Simulation summary

Compound  System  Theory  Remark  Result
a-SiO2 surface with OH coverage of 4.1 nm⁻²  etch step (*O)SiCl3 + Cl2(g) → *OCl + SiCl4(g) (Cl2 breaking the last Si-O back bond; once the site has reacted with 2 HCl), Si site with initial bond lengths Si-O 1.61 Å and Si-Cl 2.01, 2.03, 2.04 Å, breaking the 1.61 Å bond, 1.45 nm² cell  rev-vdW-DF2//r²SCAN+rVV10  not checked against measurements; one patch of a glass that a learned potential made; one site of one small amorphous model; the surface is metastable, as it has a lower form  initial-state adsorption energy Ead (negative for binding) -0.26 eV; E(separated products) − E(separated reactants) 1.36 eV; net energy change from separated reactants to separated products at the best site located 1.26 eV; relative energy of the adsorbed product state (separated reactants = 0) 1.01 eV; E_des of the gaseous product 0.35 eV
LaF3(0001)  ligand transfer F* + Al(NMe2)3 → NMe2* + AlF(NMe2)2, which hands NMe2 to a top La atom (originally bonded to 9 F), 1.33 nm² cell  r²SCAN+rVV10  not checked against measurements  binding energy of the reactant on the surface before reaction (negative if bound) -2.19 eV; E_rxn, isolated reactants to isolated products 0.64 eV; reaction energy with products still adsorbed, relative to the separated reactants -0.34 eV; energy change on desorption of the gaseous product 0.98 eV
fluorinated α-Al2O3(0001), θ(F) = 10.2 nm⁻²  ligand transfer F* + Zn(C2H5)2 → C2H5* + ZnF(C2H5), which hands C2H5 to a top Al atom (originally bonded to 2 O and 2 F), surface unit cell of 1.37 nm²  rev-vdW-DF2//r²SCAN+rVV10  not checked against measurements; the starting site has a lower form  binding energy of the reactant on the surface before reaction (negative if bound) -0.51 eV; E_rxn, isolated reactants to isolated products 0.37 eV; reaction energy with products still adsorbed, relative to the separated reactants -0.54 eV; energy change on desorption of the gaseous product 0.91 eV
GaAs(110) surface with every top-layer Ga capped by one OH and every top-layer As capped by one H  reaction O-H* + SiH3(NiPr2) → O-SiH3* + HNiPr2 (first ligand exchange), surface cell area 1.35 nm²  r²SCAN+rVV10  not checked against measurements  pre-reaction adsorption energy, negative when bound -0.67 eV; energy of reaction between isolated reactants and isolated products -0.83 eV; energy change from separated reactants to products still adsorbed on the surface -1.30 eV; ΔE_des of the gaseous product 0.47 eV
otherwise H-covered Si(001) with a (2×1) reconstruction  reaction PH2C(CH3)3(g) → PH2* + C(CH3)3* (dissociative adsorption) at neighbouring atoms of two dimers in one row (bare Si and bare Si), surface cell area 2.36 nm²  HSE06-D3(BJ)//r²SCAN+rVV10  not checked against measurements  pre-reaction adsorption energy, negative when bound -1.78 eV; overall reaction energy, from the separated reactants to the product -2.97 eV
amorphous Si3N4 substrate covered with NH2 at 4.3 per nm² and NH at 4.3 per nm²  etch step (*N)3Si(NH2) + HCl(g) → (*N)3SiCl + NH3(g) (HCl replacing NH2), Si site, reactant r(Si-N) = 1.72, 1.75, 1.77, 1.77 Å, rupture of the 1.72 Å bond, A_cell = 1.16 nm²  HSE06-D3(BJ)//r²SCAN+rVV10  not checked against measurements; a proton is already shared or passed in the adsorbed state; one patch of a glass that a learned potential made; one site of one small amorphous model; the surface is metastable, as it has a lower form  initial-state adsorption energy Ead (negative for binding) -1.39 eV
clean TiC(100)  etch step SF6(g) → 2 F (each on 1 Ti) + SF4 (on 1 Ti), where the SF4 is held only through its F, with no bond from its S to the surface (SF6 breaking its S-F bond), surface unit cell of 1.21 nm²  RPBE//r²SCAN+rVV10  not checked against measurements  binding energy of the reactant on the surface before reaction (negative if bound) 0.20 eV; reaction energy ΔEr from the isolated reactants to the product -2.25 eV
LiF(100)  ligand transfer F* + BFCl2 → Cl* + BF2Cl, which hands Cl to a top Li atom (originally bonded to 5 F), surface unit cell of 1.18 nm²  ωB97M-V//r²SCAN+rVV10  not checked against measurements  binding energy of the reactant on the surface before reaction (negative if bound) -0.93 eV; E_rxn, isolated reactants to isolated products -0.39 eV; reaction energy with products still adsorbed, relative to the separated reactants -0.71 eV; energy change on desorption of the gaseous product 0.32 eV
bare monoclinic HfO2(-111)  reaction NH3 → NH2* + H* (dissociative adsorption), 1.31 nm² surface cell  RPBE//r²SCAN+rVV10  not checked against measurements  reactant Ead (negative for exothermic adsorption) -0.78 eV; ΔE from reactants at infinite separation to product -0.09 eV; energy of reaction from the separated reactants to the product, minimized over the sites tried -0.39 eV
clean (110) face of GaAs  reaction AsH3(g) → AsH2* + H* (dissociative adsorption; AsH2 goes to the Ga atom and H to the Sb atom) at two bonded surface atoms (bare Ga and bare Sb), surface cell area 1.35 nm²  ωB97M-V//r²SCAN+rVV10  not checked against measurements  pre-reaction adsorption energy, negative when bound -0.68 eV; overall reaction energy, from the separated reactants to the product -0.07 eV; energy change from the separated reactants to the product, at the best site located -0.63 eV
AlN(10-10), with one OH on each top Al and one H on each top N  reaction O-H* + TiCl4 → O-TiCl3* + HCl (first ligand exchange), 0.93 nm² cell  HSE06-D3(BJ)//r²SCAN+rVV10  not checked against measurements  reactant Ead (negative for exothermic adsorption) -1.89 eV; net energy change from isolated reactants to isolated products at the most favorable site examined -1.11 eV
fluorine-passivated Ge(100)-2×1 surface with one fluorine atom on each dimer atom  etch step (*Ge)2(*GeF)GeF + F2(g) → (*Ge)(*GeF)GeF2 + *GeF (F2 breaking the Ge-Ge back bond), 1.28 nm² supercell  RPBE//r²SCAN+rVV10  not checked against measurements  initial-state adsorption energy Ead (negative for binding) 0.18 eV; energy of the product state with respect to the non-interacting reactants -4.91 eV
bare a-InGaZnO4  etch step *GaCl + *O + HCl(g) → *GaCl-Cl + *O-H (HCl splitting its H-Cl bond; once the site has reacted with 1 HCl), before the step the site Ga has bonds of 1.82, 1.85 and 1.87 (to O) and 2.14 Å (to Cl), 1.16 nm² slab cell  rev-vdW-DF2//r²SCAN+rVV10  not checked against measurements; one patch of a glass that a learned potential made  initial-state adsorption energy Ead (negative for binding) -0.68 eV
clean InAs(110) surface  etch step CH2F2(g) → CH2F (on 1 As) + F (on 1 In) (CH2F2 breaking its C-F bond), 1.57 nm² supercell  rev-vdW-DF2//r²SCAN+rVV10  not checked against measurements  initial-state adsorption energy Ead (negative for binding) -0.29 eV; energy of the product state with respect to the non-interacting reactants -0.65 eV
clean TiN(100)  reaction CCTBA → CO* + C11H10Co2O5* (dissociative adsorption), surface cell area 1.16 nm²  RPBE//r²SCAN+rVV10  not checked against measurements; a bond of the adsorbed molecule has already changed  pre-reaction adsorption energy, negative when bound 0.54 eV
hydroxylated wurtzite ZnO(0001) surface with a bridging OH density of 5.6 nm⁻²  reaction OH* + H2S → SH* + H2O (surface group's replacement), surface cell area 1.08 nm²  ωB97M-V//r²SCAN+rVV10  not checked against measurements; the polar slab has an unscreened field  pre-reaction adsorption energy, negative when bound -0.41 eV; reaction energy for the lowest-energy site found, between separated reactants and separated products -0.64 eV
Si0.5Ge0.5(100)-(2×1), with one H on each dimer atom  reaction Si-H* + MgCp2 → Si-Mg(C5H5)* + CpH (ligand exchange on a hydrogen-ended surface), 1.22 nm² cell  r²SCAN+rVV10  not checked against measurements; one random arrangement of the alloy  pre-reaction adsorption energy, negative when bound -0.48 eV; energy of reaction between isolated reactants and isolated products 0.70 eV; energy change from separated reactants to products still adsorbed on the surface 0.30 eV; ΔE_des of the gaseous product 0.40 eV
bare Re(0001)  reaction WCl5 → WCl4* + Cl* (dissociative adsorption), 1.05 nm² cell  rev-vdW-DF2//r²SCAN+rVV10  not checked against measurements  pre-reaction adsorption energy, negative when bound -4.46 eV; overall reaction energy, from the separated reactants to the product -4.58 eV; energy change from the separated reactants to the product, at the best site located -5.21 eV
clean AlSb(110)  reaction H2S(g) → SH* + H* (dissociative adsorption; SH goes to the Al atom and H to the Sb atom) at two bonded surface atoms (bare Al and bare Sb), 1.61 nm² cell  RPBE//r²SCAN+rVV10  not checked against measurements  pre-reaction adsorption energy, negative when bound -0.45 eV; overall reaction energy, from the separated reactants to the product -0.30 eV
clean m-ZrO2(001)  etch step CF3I(g) → CF3 (on 1 O and 1 Zr) + I (on 2 Zr), with the surface's O-Zr formed (CF3I breaking its C-I bond), surface unit cell of 1.07 nm²  HSE06-D3(BJ)//r²SCAN+rVV10  not checked against measurements; the surface is metastable, as it has a lower form  binding energy of the reactant on the surface before reaction (negative if bound) -0.77 eV; reaction energy ΔEr from the isolated reactants to the product -2.90 eV
α-AlF3(01-12), six-coordinated site  ligand transfer F* + HBr → Br* + HF, which hands Br to a top Al atom (originally bonded to 6 F), surface unit cell of 1.92 nm²  rev-vdW-DF2//r²SCAN+rVV10  not checked against measurements  binding energy of the reactant on the surface before reaction (negative if bound) -0.84 eV; E_rxn, isolated reactants to isolated products 0.38 eV; reaction energy with products still adsorbed, relative to the separated reactants -0.98 eV; energy change on desorption of the gaseous product 1.36 eV
(110)-oriented W surface carrying 50% of a monolayer of O in threefold hollows with 2×1 ordering  reaction NH3 → NH2* + H* (dissociative adsorption), surface cell area 1.13 nm²  RPBE//r²SCAN+rVV10  not checked against measurements  pre-reaction adsorption energy, negative when bound -0.53 eV; overall reaction energy, from the separated reactants to the product -0.83 eV
In2O3(111) (bixbyite, Ia-3, fluorinated surface, 3.4 F/nm²)  ligand transfer F* + GaCl3 → Cl* + GaFCl2, which hands Cl to a top In atom (originally bonded to 3 O and 3 F), surface unit cell of 1.78 nm²  rev-vdW-DF2//r²SCAN+rVV10  not checked against measurements; the reagent may bind far more strongly at the surface's O  binding energy of the reactant on the surface before reaction (negative if bound) -1.72 eV
a-Ta2O5 at a surface coverage of 4.7 OH/nm²  reaction O-TaCl4* + H2O → O-TaCl3(OH)* + HCl (co-reactant's ligand exchange; following O-H* + TaCl5 → O-TaCl4* + HCl; the grafted Ta is bonded to one O of the surface; one surface proton has also moved), 1.27 nm² surface cell  rev-vdW-DF2//r²SCAN+rVV10  not checked against measurements; one patch of a glass that a learned potential made; the reference surface relaxed to a lower form  reactant Ead (negative for exothermic adsorption) -0.86 eV; E(separated products) − E(separated reactants) 0.33 eV; net energy change from isolated reactants to isolated products at the most favorable site examined 0.00 eV; relative energy of the adsorbed product state before desorption (separated reactants = 0) -0.13 eV; energy required to desorb the gaseous product 0.46 eV